First-principles data

crystal, symmetry, system, functional, result
α-Li₃AlH₆, -, (145̄0) slab, DFT-r2SCAN, specific surface energy 0.49 J/m2
P1 Zr3, P4₂/n, -, DFT-PBEsol, G-modulus 69 GPa; E 177 GPa